According to r2SCAN+U, Mg3NiO4 [Pm-3m] has a Debye average elastic wave velocity (vm) of 5.98 km/s, a maximum sound velocity over all directions of 9.06 km/s, a lowest elastic wave velocity along any direction of 5.13 km/s, a polycrystalline acoustic impedance of 39.0 MRayl and a Cahill minimum thermal conductivity κ_min at 300 K of 1.67 W/(m K).

At the r²SCAN level, chalcopyrite BeSiAs2 shows a Debye average elastic wave velocity (vm) of 4.34 km/s, a maximum sound velocity over all directions of 6.76 km/s, a lowest elastic wave velocity along any direction of 3.41 km/s, a polycrystalline acoustic impedance of 26.3 MRayl and a Cahill minimum thermal conductivity κ_min at 300 K of 0.97 W/(m K).

At the r²SCAN level, Hg4ZnS5 [R3m] shows a Debye average elastic wave velocity (vm) of 1.72 km/s, a maximum sound velocity over all directions of 3.88 km/s, a lowest elastic wave velocity along any direction of 1.14 km/s, a polycrystalline acoustic impedance of 24.0 MRayl and a Cahill minimum thermal conductivity κ_min at 300 K of 0.42 W/(m K).

At the r²SCAN level, TmCuO2 [R-3m] shows a Debye average elastic wave velocity (vm) of 2.51 km/s, a maximum sound velocity over all directions of 6.50 km/s, a lowest elastic wave velocity along any direction of 1.45 km/s, a polycrystalline acoustic impedance of 38.1 MRayl and a Cahill minimum thermal conductivity κ_min at 300 K of 0.82 W/(m K).